Q: What does RPBE on rescaled r²SCAN geometries give for the bound S–vacancy pair, with the vacancy on the Rh site, in orthorhombic rhodium monosilicide (Pnma) (S next to 4 Si and 1 Rh, including the vacancy's formation, S taken from H2S with release of H2, removed Rh referred to the pure element) (remark: not checked against measurements)?
A: The solution energy without ZPE correction is 3.40 eV and the E_sol incl. r2SCAN ZPE is 3.32 eV.

Task: estimate the harmonic transition-state theory on RPBE//rev-vdW-DF2 result for the reaction Ru(CH2CHCHCH2)(PhEt)* → Ru(CH2CHCHCH)(PhEt)* + H* on Ru(0001) precovered with 10.1 H per nm² (1.59 nm² cell, PhEt: ethylbenzene) (remark: an adsorbate's ring lies on the surface, and has nearly left its metal; the search may have missed a lower arrangement of the layer; may be too fast, as any rise to the separated fragments isn't counted).
Answer: log10(k1/s⁻¹), forward step, T = 200 °C 4.6, log10(k1/s⁻¹), forward step, T = 300 °C 5.9 and log10(k1/s⁻¹), forward step, T = 400 °C 6.9

Task: estimate the optB88-vdW//rev-vdW-DF2 result for Ru(acac)2(CO)2 adsorbed on Al/Ru-terminated RuAl(110) (acac: acetylacetonate) (remark: the same calculation in rev-vdW-DF2 missed its lab check).
Answer: adsorption energy E_ads (negative = bound) -3.01 eV and ΔEf [Ru(s), CH₄(g), H₂O(g), H₂(g) reference] 10.77 eV

Task: estimate the r²SCAN result for an In atom (bonded to 6 O; 3.26 Å from the defect) at an O vacancy holding two H (charge 0; as two H on metals; the missing O was bonded to 4 In; nearest metals In at 2.2 Å, In at 2.3 Å, In at 2.4 Å, In at 2.8 Å and Zn at 3.0 Å) in a-In–Ga–Zn–O with cation ratio In:Ga:Zn = 2:1:3 (remark: such values missed their lab check, which had only other elements; a learned potential made the glass).
Answer: ¹¹⁵In nuclear quadrupole coupling constant (C_Q) 281 MHz and EFG tensor asymmetry 0.18

Task: estimate the rev-vdW-DF2 result for an ordered monolayer of the thiol C11H25NS (R-SH → RS* + H*, R = 11-aminoundecyl, H* on a surface anion) on bare GaN(10-10) (3.04 molecules per nm², 1 per cell).
Answer: gauche defect count of the molecular tails 0 per cell, average number of molecule–surface bonds 1 per molecule and length of the bond between the molecule's sulfur atom and the surface gallium atom 2.25 Å

Q: What does r²SCAN+rVV10 give for one Bi atom on a free-standing pristine ZrS₂ monolayer with the octahedral 1T structure (remark: this method missed its lab check; may not be converged)?
A: The E_ads at the most favorable site, referenced to the isolated atom, positive for binding is 0.51 eV.

Q: What does transition-state theory on HSE06-D3(BJ)//r²SCAN+rVV10 give for the reaction SiCl3* → SiCl2* + Cl* (decomposition of an adsorbed fragment; the group's Cl moves to a surface Ge atom that is bonded to its site, and its Si atom bonds to a surface Ge atom that is bonded to its site) at neighbouring atoms of two dimers in one row (Ge-SiCl3 and Ge-Cl) on otherwise clean Ge(001)-(2×1) surface (2.56 nm² cell) (remark: r2SCAN+rVV10 missed its lab check on barriers; a state with two lone dangling bonds may have a lower, spin-polarized form)?
A: The log10[k(300 °C)/s⁻¹] is 3.6, the log10[k(400 °C)/s⁻¹] is 5.0 and the log10[k(500 °C)/s⁻¹] is 6.0.

Q: What does r²SCAN give for a Zn atom (bonded to 4 O; 3.72 Å from the defect) at an O vacancy (charge 0; the missing O was bonded to 1 Ga and 3 Zn; nearest metals Ga at 1.6 Å, Zn at 1.7 Å, Zn at 1.8 Å, Zn at 2.7 Å and Zn at 3.0 Å) in a-In–Ga–Zn–O with cation ratio In:Ga:Zn = 1:3:6 (remark: not checked against measurements; a learned potential made the glass; with the core hole its sign may differ)?
A: The Zn 1s binding energy shift without final-state effects, relative to the Zn average in the defect-free film is -0.38 eV and the initial-state Zn 1s core-level binding energy shift relative to the same atom in the defect-free structure is 0.01 eV.

Q: What does PBEsol ΔSCF on r²SCAN+rVV10 geometries give for a surface Y atom (bonded to 5 O, and to C of the adsorbate; 0.9 Å below the adsorbate-free surface's top heavy atom) beside reacted SiMe3Cl (split into C3H9Si (on O and Y) and Cl (on Y)) on clean (111) facet of bixbyite-structured Y₂O₃ (coverage 0.52 per nm²) (remark: its lab check passed, but had no case like this; its calibration, in a metal, may not carry over; other products may be lower; less sure for a transition metal in a compound)?
A: The BE(Y 3d5/2) relative to E_vac of the surface prior to adsorption (single-line experimental calibration) is 161.03 eV.

Task: estimate the HSE06-D3(BJ)//r²SCAN+rVV10 result for the ligand transfer F* + HCOOH → HCOO* + HF, which hands HCOO to a top Zr atom (originally bonded to 6 F) on ZrF₄(-111) in the β phase (1.80 nm² cell) (remark: r2SCAN+rVV10 missed its lab check on barriers; the barrier may be largely the molecule's release from another site; the saddle may be that of another motion).
Answer: reaction barrier with respect to the adsorbed reactant 1.48 eV, transition-state energy relative to the separated reactants 0.34 eV and energy barrier of the back reaction from the adsorbed products -0.01 eV

Task: estimate the HSE06 ΔSCF on r²SCAN+rVV10 geometries result for a surface Hf atom (bonded to 6 O, and to O of the adsorbate; 1.6 Å below the adsorbate-free surface's top heavy atom) beside reacted HCOOH (split into CHO2 (on Hf) and H (on N)) on aminated monoclinic HfO2(001), with 3.8 bridging NH2 and 3.8 bridging OH per nm² (coverage 0.95 per nm²) (remark: its lab check passed, but had no case like this; the surface is metastable, as it has a lower form; its calibration, in a metal, may not carry over; other products may be lower; less sure for a transition metal in a compound).
Answer: BE(Hf 4f7/2) relative to E_vac of the surface prior to adsorption (single-line experimental calibration) 20.89 eV

Q: What does PBEsol on HSE06 geometries give for interstitial H (charge +1; 5.2 Å into the GaN from the interface at the N face (000-1) of GaN; nearest its centre are H at 0.0 Å, N at 1.0 Å and Ga at 1.9 Å) in a stack of Si₃N₄ on polar-face GaN (remark: atoms' shifts narrowly missed their lab check; one small model of the interface)?
A: The initial-state N 1s binding energy shift due to the defect, for a single atom 1.0 Å from the defect centre is 0.79 eV, the initial-state Ga 2p binding energy shift due to the defect, for a single atom 1.9 Å from the defect centre is 1.34 eV, the initial-state Ga 2p binding energy shift due to the defect, for a single atom 2.2 Å from the defect centre is 0.41 eV, the initial-state N 1s binding energy shift due to the defect, for a single atom 2.4 Å from the defect centre is 0.76 eV, the average initial-state Ga 2p BE shift due to the defect for 2 atoms 2.5 Å from its center is 0.41 eV and the defect-induced N 1s BE shift without final-state effects (one atom 2.9 Å from the defect center, lower signed value of the 2 site types there) is 0.37 eV.

Task: estimate the r²SCAN on HSE06 geometries result for a Tc_Al center in sapphire (aluminum(III) oxide) (charge +2, spin 1, about C1 symmetry).
Answer: integrated spin density summed over all Al sites 0.04 electrons, integrated spin density summed over all O sites 0.43 electrons and integrated spin density summed over all Tc sites 1.52 electrons

Task: estimate the r²SCAN result for an O atom (neighbours Ga at 1.90 Å (which has 4 O), Zn at 1.99 Å (4 O), Zn at 2.00 Å (4 O), Zn at 2.04 Å (3 O); 3.24 Å from the defect) at an O vacancy with one H 2.5 Å away (charge 0; as H on metal; the missing O was bonded to 1 Ga and 2 Zn; the metals nearest to the vacant site are Ga at 1.6 Å, Zn at 1.7 Å, Zn at 2.3 Å, Ga at 3.2 Å and Ga at 3.4 Å) in amorphous gallium zinc oxide with an atomic Ga:Zn ratio of 1:1 (remark: not checked against measurements; a learned potential made the glass; this form is never the stable one in HSE06).
Answer: isotropic ¹⁷O hyperfine constant a_iso -28.7 MHz, smallest-magnitude principal value of the ¹⁷O hyperfine tensor -20.5 MHz, intermediate-magnitude principal component of the oxygen-17 hyperfine interaction -20.5 MHz and ¹⁷O HFC tensor principal value of greatest magnitude -45.2 MHz

Q: What does HSE06 on r²SCAN+rVV10 geometries give for sphalerite-structure GaN:(Mg,Mo) with 12.5 at.% Mg and 4.17 at.% Mo relative to all cations (stress-free, one quasi-random Ga40Mg6Mo2N48 cell) (remark: this method missed its lab check)?
A: The calculated electronic band gap (counting any defect levels) is 1.55 eV.

Task: estimate the HSE06 on r²SCAN geometries result for an O atom (bonded to 2 Ga and 1 Zn; 3.28 Å from the defect) (the lower in coupling of 2 such) at an O vacancy (charge +2; the missing O was bonded to 3 Ga and 1 Zn; nearest metals Ga at 1.9 Å, Ga at 2.3 Å, Zn at 2.5 Å, Ga at 2.8 Å and Ga at 3.0 Å) in amorphous gallium zinc oxide with an atomic Ga:Zn ratio of 5:1 (remark: such values missed their lab check; a learned potential made the glass; includes a lasting rearrangement of the glass).
Answer: ¹⁷O quadrupolar coupling constant C_Q 5.25 MHz

Task: estimate the RPBE//r²SCAN+rVV10 result for the reaction CH3* → CH2* + H* (decomposition of an adsorbed fragment; the group's H moves to a surface Si atom that is bonded to its site, and its C atom bonds to a surface Si atom that is bonded to its site) at neighbouring atoms of two dimers in one row (Si-CH3 and Si-H) on otherwise clean Si(001)(2×1) (2.36 nm² cell) (remark: not checked against measurements; a state with two lone dangling bonds may have a lower, spin-polarized form).
Answer: total-energy change on reaction 0.41 eV

Task: estimate the HSE06 result for a C_O-Cl_O pair in m-zirconium(IV) oxide (charge 0, spin 1/2, on the O site with 4 Zr at a mean 2.21 Å and the O site with 3 Zr at a mean 2.09 Å, about C1 symmetry, nucleus: Zr with 6 O at 2.07 to 2.36 Å and 1 C at 2.21 Å, 2.21 Å from the atom with the most spin) (remark: this charge is never the stable one; the isotropic part is numerically unsure by about 3 MHz; the isotropic part lacks core polarization).
Answer: zirconium-91 principal hyperfine coupling (smallest in magnitude) -92.9 MHz, ⁹¹Zr principal hyperfine coupling constant of intermediate magnitude -93.0 MHz and largest-magnitude principal value of the ⁹¹Zr hyperfine tensor -146 MHz

Q: What does r²SCAN ΔSCF on r²SCAN+rVV10 geometries give for a W atom (bonded to 6 F, and to F of the surface) of intact adsorbed WF6 on AlN(0001) with 3/4 ML of F (1 ML = one per top-layer Al atom) (coverage 1.00 per nm²) (remark: its lab check passed, but had no case like this; the slab has an unscreened polarization field; the slab's own field lowers the top's lines by roughly 0.55 eV against the substrate's; its calibration, in a metal, may not carry over; a bond of the surface opens; less sure, as electrons probably drifted into a level that the hole pulls down; functionals disagree widely; less sure for a transition metal in a compound)?
A: The BE(W 4f7/2) relative to E_vac of the surface prior to adsorption (single-line experimental calibration) is 44.91 eV.

Task: estimate the harmonic transition-state theory on r²SCAN+rVV10//rev-vdW-DF2 result for CHNH* → CNH* + H* on Pt(111) (remark: the same calculation in rev-vdW-DF2 missed its lab check on barriers).
Answer: log10(k1/s⁻¹), forward step, T = 200 °C 5.2, log10(k1/s⁻¹), forward step, T = 300 °C 6.6, log10(k1/s⁻¹), forward step, T = 400 °C 7.6 and log10 of the reverse reaction rate per site in s⁻¹ at unit coverages and 300 °C 3.8

Q: What does HSE06 ΔSCF on r²SCAN geometries give for an In atom (neighbours O at 2.11, 2.15, 2.19, 2.19 and 2.26 Å; H at 1.88 Å; nearest metal Ga at 3.05 Å; 1.88 Å from the defect) at an O vacancy holding one H (charge -1; as H on metal; the missing O was bonded to 4 In; nearest metals In at 2.1 Å, In at 2.2 Å, In at 2.3 Å, In at 2.4 Å and Ga at 2.7 Å) in amorphous indium gallium oxide with an atomic In:Ga ratio of 2:1 (remark: not checked against measurements; a learned potential made the glass; it may ionize in a larger cell; metals trap two of the electrons, and in HSE06 such forms are almost never as stable as charge +1; without the cell's charged background, about 0.2 eV higher per unit of positive charge)?
A: The ΔEB(In 3d) with respect to the pristine-film In average is -0.36 eV.

Q: What does r²SCAN give for the recoil ejection of Zn from the surface of rearranged form of fluorinated wurtzite ZnO(10-10), with F (kick along the outward normal to the Zn atom, which has 4 Zn-F and 1 Zn-O bonds to the surface and lies 1.34 Å below the highest atom, 1.34 nm² cell at 0 K)?
A: The pre-kick mean Zn-F bond length to the surface is 2.04 Å, the Zn–O bond length to the surface before the recoil is 1.98 Å, the q_Bader of the kicked Zn (before the kick) is 1.44 e, the pre-recoil average Bader net charge of the fluorine atoms bonded to it is -0.76 e and the pre-recoil average Bader net charge of the oxygen atoms bonded to it is -1.24 e.

Q: What does r²SCAN give for tetragonal elemental tin (I4₁/amd) (white-tin-type structure, in shear on (110) along [001], other stresses relaxed)?
A: The linear-elastic shear modulus is 27.3 GPa.

Q: What does PW6B95-D3(BJ)//ωB97X-D3(BJ) give for the reactant complex of the gas-phase oxidative addition Ru(Me-amd)2(CO) + HI → RuH(Me-amd)2I(CO) (singlet; Me-amd: N,N'-dimethylacetamidinate) (remark: not checked against measurements)?
A: The H_rel (298 K, separated reactants as zero) is -47.8 kJ/mol.